First-principles data

[r²SCAN+rVV10//rev-vdW-DF2] SiH3SiH2 on CH3O-covered, Si-terminated NbSi2(10-12) (CH3O coverage 7.8 nm⁻²), 1.53 nm² of surface per periodic cell (remark: the same calculation in rev-vdW-DF2 missed its lab check on clean surfaces; the surface itself rearranges; an adsorbed state may be short-lived; the clean surface was searched harder than the layer): change in adsorption energy relative to the clean surface (positive = weaker binding) = 2.24 eV
[binary-encounter-Bethe (BEB) theory on G0W0 levels//ωB97X-D3(BJ)] gaseous GeClI, name: chloroiodogermylene (remark: not checked against measurements): position of the maximum in the electron ionisation cross-section = 56 eV
[PBEsol on HSE06 geometries] amorphous In3GaZn2O8 capped with amorphous Al2O3, Al on In's site with added H (charge +1; 6.9 Å into the amorphous In3GaZn2O8 from the interface; nearest its centre are O at 1.0 Å, Al at 1.4 Å and H at 1.4 Å) in a stack (remark: atoms' shifts narrowly missed their lab check; one small model of the interface): defect-induced O 1s BE shift in the initial-state approximation (one atom, 3.6 Å from the defect center) = 0.29 eV, defect-induced In 3d BE shift in the initial-state approximation (one atom, 3.7 Å from the defect center) = 0.12 eV, defect-induced In 3d BE shift in the initial-state approximation (one atom, 4.1 Å from the defect center) = 0.35 eV, defect-induced Zn 2p BE shift in the initial-state approximation (one atom, 4.1 Å from the defect center) = 0.25 eV
[r²SCAN] SnO2 (P42/mnm) heavily doped with I to 1.1×10²¹ cm⁻³ (2.08% substitution of O), neutral dopant superlattice, lattice fixed at the undoped r2SCAN value, Cs site, without SOC (remark: not checked against measurements; another form is close in energy, and other methods may prefer it; the Fermi level is uncertain): Fermi level position above the CBM = 1.296 eV
[r²SCAN] a-In-Zn-O (cation ratio In:Zn = 2:1), O atom (bonded to 2 In and 1 Zn; 2.89 Å from the defect) at an O vacancy holding one H (charge +1; as H on metal; the missing O was bonded to 4 In; nearest metals In at 1.9 Å, In at 2.4 Å, In at 2.4 Å, In at 2.8 Å and Zn at 3.5 Å) (remark: such values missed their lab check; a learned potential made the glass): nuclear quadrupole coupling constant C_Q of ¹⁷O = 5.36 MHz, asymmetry parameter of the nuclear quadrupole interaction = 0.64
[r²SCAN] monoclinic (P21/c) ZrO2 with Ca on 6.25% of the cation sites and compensating vacancies on 3.12% of the O sites, clamped to the polar phase's (001) plane at 0% biaxial strain, in its own lowest orientation, one quasi-random Zr30Ca2O62 cell (remark: not checked against measurements; the polar phase is strongly distorted): energy relative to the polar orthorhombic Pca2_1 film = -27.6 meV per formula unit
[PBEsol ΔSCF on r²SCAN+rVV10 geometries] amorphous SiO2 surface with OH at an areal density of 4.1 nm⁻², C atom (in C6H16N2Zr; bonded to 3 H and N; one of 2 alike) of the adsorbed product of the step O-H* + O-Zr(NEtMe)3* → (O)2Zr(NEtMe)2* + HNEtMe (earlier: Zr(NEtMe)4 binds at O-H and loses NEtMe as HNEtMe), adsorption density 0.69 nm⁻² (remark: its lab check passed, but had no case like this; one small patch, and a learned potential made the glass; the surface is metastable, as it has a lower form; the product may have lower forms): EB(C 1s) (adsorbate-free surface E_vac = 0, calibrated to one experimental line) = 290.74 eV
[harmonic transition-state theory on RPBE//rev-vdW-DF2] bond-breaking step HCOOH* → COOH* + hydrogen adatom on molybdenum (110) with a preadsorbed CO density of 7.1 nm⁻², 1.12 nm² of surface per periodic cell (remark: the barrier may be too high, as the path starts above the reactants' lowest state; any barrier to entering the layer is left out): log10 γ (reaction probability per gas-phase collision with the surface, no blocking by the layer, 300 °C) = -3.5